At the r2SCAN meta-GGA level, orthorhombic Au5As in Amm2 shows a resistivity times mean free path along worst axis of 17.9 ×10⁻¹⁶ Ω m². At the r2SCAN meta-GGA level, IrCuSn4 in I41/amd shows a resistivity times mean free path along worst axis of 18.7 ×10⁻¹⁶ Ω m².